{"compound": "ordered In0.5Ga0.5Sb(110) surface", "space_group": "Pmc2_1", "system": "3.9 Å thick", "method": "r²SCAN", "electron affinity χ [eV]": 3.63}
{"compound": "CrW(001) surface", "space_group": "P4/nmm", "system": "18.0 Å thick", "method": "r²SCAN", "surface energy γ [J m⁻²]": 4.15}